Computed values

* monoclinic Cu2Se (dicopper selenide) in C2/m, same cell size and shape as Cu2Te: rVV10 (remark: without LO-TO splitting) highest zone-center phonon frequency 190 cm⁻¹
* RbAg2RhF6 in R-3: DFT-PBEsol bulk modulus 39 GPa
* tetragonal Li2RaPbSe4 in I-42m: HISS volume 28.5 Å³ per atom
* orthorhombic Fe2Pd4CuPt in Cmmm, at p = 8 GPa: DFT-r2SCAN net magnetic moment 1.00 μB per atom
* tetragonal InAl4Sb3As2 in I-4m2: PET-OMAD-S (machine-learned potential) shear modulus (Hill average) 28.83 GPa, Young's modulus (Hill average) 73.42 GPa, elastic constant C11 98.78 GPa, elastic constant C12 22.37 GPa, elastic constant C13 40.93 GPa, elastic constant C33 79.63 GPa
* rhombohedral VMo2CrO6 in R3: DFT-r2SCAN volume 9.8 Å³ per atom
* rhombohedral KRb2Cu3AsP in R3m: DFT-PBEsol hole mass (harmonic mean over directions) 1.071 m_e, shear modulus (Hill average) 8.78 GPa, Young's modulus (Hill average) 23.64 GPa, highest zone-centre vibration of the computed cell 362.2 cm⁻¹, energy of mixing from KRb2Cu3P2 and KRb2Cu3As2 in the R-3m structure 0.025 meV/atom, Poisson's ratio (Hill average) 0.346
* tetragonal PdNiGa in P4/nmm: DFT-HSE06 (remark: without LO-TO splitting) highest zone-center phonon frequency 281 cm⁻¹
* trigonal NbSnS2Se2 in P-3m1, (0001)-plane biaxial strain: -2.4%: r2SCAN+D3(BJ) lattice constant a 3.497 Å, lattice constant c 12.30 Å, density 5.528 g/cm³, mean distance to the nearest neighbour 2.563 Å, shortest distance from Nb to its first shell of neighbours 2.599 Å, longest distance from Nb to its first shell of neighbours 2.599 Å
* orthorhombic AlB2N3 in Imm2, (010)-plane biaxial strain: +1%: optB88-vdW volume 7.6 Å³ per atom
* tetragonal MnSnAl in P4_2/mmc: DFT-HSE06 net magnetic moment 1.23 μB per atom
* trigonal Ti2Zr3WC3 in P3m1, same cell size and shape as Ti2Ta3WC3: DFT-r2SCAN density of states within about 0.2 eV of the Fermi level 0.779 states/eV per atom